r²SCAN predicts that CaHf₄S₈ in R-3m (remark: metallic, and in good metals electrons carry most of the heat) has a Pugh's ductility index (B/G) of 1.40, a longitudinal speed of sound of 4.09 km/s, a transverse speed of sound of 2.47 km/s, an average acoustic velocity of 2.73 km/s, a Θ_D of 286 K and a κ_L,min of 0.62 W m-1 K-1.
r²SCAN predicts that Y₃Cu₂Ga₄ in C2/m (remark: metallic, and in good metals electrons carry most of the heat) has a Pugh's ductility index (B/G) of 1.49, a longitudinal speed of sound of 5.01 km/s, a transverse speed of sound of 2.98 km/s, an average acoustic velocity of 3.30 km/s, a Θ_D of 365 K and a κ_L,min of 0.84 W m-1 K-1.
r2SCAN+U gives Ag2Mn2Fe(PO4)3 in C2 a Pugh's ductility index (B/G) of 2.82, a longitudinal speed of sound of 6.14 km/s, a transverse speed of sound of 3.01 km/s, an average acoustic velocity of 3.38 km/s, a Θ_D of 446 K and a κ_L,min of 1.3 W m-1 K-1.
r²SCAN gives AgGaGeO₄ in I-4 a Pugh's ductility index (B/G) of 3.42, a longitudinal speed of sound of 4.55 km/s, a transverse speed of sound of 2.09 km/s, an average acoustic velocity of 2.35 km/s, a Θ_D of 286 K and a κ_L,min of 0.81 W m-1 K-1.
r²SCAN predicts that Ba₃ScRu₂O₉ in P-3m1 (remark: metallic, and in good metals electrons carry most of the heat) has a Pugh's ductility index (B/G) of 1.68, a longitudinal speed of sound of 6.70 km/s, a transverse speed of sound of 3.86 km/s, an average acoustic velocity of 4.28 km/s, a Θ_D of 538 K and a κ_L,min of 1.4 W m-1 K-1.
r²SCAN predicts that Mg₃Ag₁₃ in P4mm (remark: metallic, and in good metals electrons carry most of the heat) has a Pugh's ductility index (B/G) of 2.85, a longitudinal speed of sound of 3.92 km/s, a transverse speed of sound of 1.92 km/s, an average acoustic velocity of 2.15 km/s, a Θ_D of 247 K and a κ_L,min of 0.64 W m-1 K-1.
r²SCAN predicts that TiRhPdAl in I-4m2 (remark: metallic, and in good metals electrons carry most of the heat) has a Pugh's ductility index (B/G) of 2.70, a longitudinal speed of sound of 5.95 km/s, a transverse speed of sound of 2.96 km/s, an average acoustic velocity of 3.33 km/s, a Θ_D of 407 K and a κ_L,min of 1.1 W m-1 K-1.
r²SCAN gives Nb₂VFe₃ in P6₃/mmc (remark: metallic, and in good metals electrons carry most of the heat) a Pugh's ductility index (B/G) of 2.04, a longitudinal speed of sound of 6.22 km/s, a transverse speed of sound of 3.39 km/s, an average acoustic velocity of 3.78 km/s, a Θ_D of 467 K and a κ_L,min of 1.2 W m-1 K-1.